formula, case, method, remark, "ΔG_ads (harmonic approximation, 200 °C, 10 Pa) [eV]", "ΔG_ads (harmonic approximation, 300 °C, 10 Pa) [eV]", "ΔG_ads (harmonic approximation, 400 °C, 10 Pa) [eV]"
Ru(cymene)(chd) adsorbed on Ru(10-11), "chd: 1,3-cyclohexadiene, cymene: p-cymene", optB88-vdW//rev-vdW-DF2, the same calculation in rev-vdW-DF2 missed its lab check on binding energies, -0.57, -0.26, 0.03
adsorbed CH3CH(CH3)NH2 on Rh(111), -, rev-vdW-DF2, this method missed its lab check on binding energies, -0.15, 0.11, 0.36
NO adsorbed on Si-terminated C49-TiSi2(021) (axes a < c < b), -, r2SCAN+rVV10//rev-vdW-DF2, the same calculation in rev-vdW-DF2 missed its lab check on binding energies; the surface itself rearranges, -1.44, -1.18, -0.92
adsorbed Al(CH3)I2 on Mo(110), -, rev-vdW-DF2, "this method missed its lab check on binding energies; a bond is so stretched that an adsorbate may be little more than its pieces; a pose with a barely broken bond is lower; some starts fell apart, so it may be short-lived", -2.77, -2.50, -2.22
SiH2Br2 on Si-terminated tetragonal MoSi2(112), -, rev-vdW-DF2, this method missed its lab check on binding energies, 0.76, 1.01, 1.25
PH3 on the Si-terminated (111) surface of CoSi2, -, r2SCAN+rVV10//rev-vdW-DF2, the same calculation in rev-vdW-DF2 missed its lab check on binding energies, -0.30, -0.05, 0.19
CH3CHCH2 adsorbed on Ni(111), -, rev-vdW-DF2, this method missed its lab check on binding energies, 0.16, 0.42, 0.68
CH3C(CH3)O on the Al-terminated (110) surface of Al3Ti, -, rev-vdW-DF2, this method missed its lab check on binding energies, 0.22, 0.51, 0.79
adsorbed CH3CCH on Ir(111), -, optB88-vdW//rev-vdW-DF2, the same calculation in rev-vdW-DF2 missed its lab check on binding energies, -1.57, -1.30, -1.03
"CH3I adsorbed at the Ni-terminated (100) face of δ-Ni2Si, with axes b < a < c", -, RPBE//rev-vdW-DF2, the same calculation in rev-vdW-DF2 missed its lab check on binding energies, 0.73, 0.96, 1.19
SiCl3N(C(CH3)(NCH3))(CH3) adsorbed on Ni/Si-terminated NiSi(111), -, optB88-vdW//rev-vdW-DF2, "the same calculation in rev-vdW-DF2 missed its lab check on binding energies; a lower, chelated state may have been missed", 0.26, 0.60, 0.93